| compound | case | functional | remark | result |
|---|---|---|---|---|
| non-crystalline In–Ga–Zn oxide with [In]:[Ga]:[Zn] = 1:2:1 | Ga atom (bonded to 4 O; 3.97 Å from the defect) at interstitial H (charge -1; as H on metal; nearest metals Ga at 1.7 Å, In at 2.1 Å, Zn at 3.5 Å, Ga at 3.6 Å and Ga at 3.8 Å) | r²SCAN | such values missed their lab check; a learned potential made the glass; usually not the lowest form at this charge; includes a lasting rearrangement of the glass | NQCC C_Q for Ga-71 -11.3 MHz; EFG asymmetry parameter η 0.53 |
| gaseous IrI3 | name: iridium triiodide | G0W0@ωB97X-D3(BJ)//ωB97X-D3(BJ) | not checked against measurements; a ground state's spin is unsure | BE of occupied level 7 (levels counted from the highest, degeneracies grouped) 12.1 eV; BE of occupied level 8 (levels counted from the highest, degeneracies grouped) 12.6 eV; BE of occupied level 9 (levels counted from the highest, degeneracies grouped) 21.2 eV; BE of occupied level 10 (levels counted from the highest, degeneracies grouped) 21.6 eV |
| cation-codoped polar orthorhombic ZrO2 containing La (6.25% of cation sites) and Nb (6.25% of cation sites) | (001) film at -2% biaxial strain, one quasi-random Zr28La2Nb2O64 cell, uniform polarization reversal through the tetragonal structure | GGA-PBEsol | not checked against measurements | polarization reversal barrier 23.8 meV per formula unit; energy of the switched state referenced to the as-built state, dopants staying on the same sites -6.7 meV per formula unit; switched charge density along c divided by two (P_s) 57.4 μC/cm2 |
| MoO2(acac)2 adsorbed on Mo(321) precovered with 9.0 NH per nm² | 1.67 nm² cell, acac: acetylacetonate | optB88-vdW//rev-vdW-DF2 | the same calculation in rev-vdW-DF2 missed its lab check on clean surfaces; the layer rearranges into a higher form than its reference, and a lower one may exist; an adsorbed state may be short-lived; the search may have missed a lower arrangement of the layer; it binds differently on the clean surface | adsorption energy relative to that on the clean surface (positive = destabilized) 3.09 eV |
| monoclinic Ga2O3 | calcium–vacancy defect pair (Ca_Ga–Va_O), on the Ga site with 4 O neighbours at a mean 1.84 Å and the O site with 3 Ga neighbours at a mean 1.91 Å, net spin 1 μB at charge +2 and 0 μB at charge +1, in a metastable form at charge +1 | DD-r2SCAN | the host also self-traps holes; such values missed their lab check | vertical optical ionization energy, hole to the valence band, initial charge state +2 2.81 eV |
| gaseous WBrCl4 | - | ωB97X-D3(BJ) | - | dipole moment μ 0.28 D |
| polar orthorhombic (Pca21) Hf0.5Zr0.5O2 with Y on 6.25% of the cation sites and Ta on 6.25% of the cation sites | (001) film at 0% biaxial strain, one quasi-random Hf14Zr14Y2Ta2O64 cell, uniform polarization reversal with the polar and spacer layers swapping roles | r2SCAN+rVV10 | this method missed its lab check; real films switch at far lower fields | intrinsic coercive field from the maximum slope of the switching path, forward 12.4 MV/cm; intrinsic E_c from the steepest slope of the path (backward) 12.1 MV/cm |
| clean W(110) | O atom (bonded to S) of intact adsorbed MeSO3H, coverage 0.88 per nm² | RPBE ΔSCF on r2SCAN+rVV10 geometries | not checked against measurements; at best metastable, as a reacted form is lower; a charge-transfer final state, so the main line may lie higher | core-level O 1s binding-energy shift (relative to O bonded to S in gaseous MeSO3H, after adding the adsorbate-free surface's work function) -1.09 eV |